compound & system & theory & remark & In 3d ΔBE (initial state, defective minus perfect crystal, 2-atom average at 2.6 Å from the defect center) [eV] & initial-state In 3d BE shift vs. pristine bulk (one atom, 2.9 Å from defect center) [eV] & initial-state In 3d BE shift vs. pristine bulk (one atom, 3.5 Å from defect center) [eV] & initial-state In 3d BE shift vs. pristine bulk (one atom, 3.9 Å from defect center) [eV] \\
\hline
c-In2O3 & nitrogen–zirconium complex (N_O–Zr_In), 0 charge state, on the indium site with 6 oxygen neighbors between 2.13 and 2.23 Å & r²SCAN & such values missed their lab check, which had only other elements & -0.12 & -0.18 & 0.05 & 0.06 \\